Formula  Case  Method  Result
one Cl atom on free-standing graphene with a six-atom hole (one ring) whose 6 rim atoms each carry one H  position: landing site  r²SCAN+rVV10  wavenumber of the guest's highest vibration in the harmonic approximation (sheet immobilised) 122 cm⁻¹; frozen-sheet ν̃_harm of the 2nd highest guest mode 112 cm⁻¹; 3rd highest harmonic wavenumber of the guest with the sheet frozen 105 cm⁻¹
one CH4 molecule interacting with a free-standing graphene sheet with a ring hexavacancy whose 6 edge atoms are each bonded to one H atom  at the top of the permeation barrier  r²SCAN+rVV10  guest harmonic frequency ω (13th highest mode, fixed sheet) 350 cm⁻¹; guest harmonic frequency ω (14th highest mode, fixed sheet) 318 cm⁻¹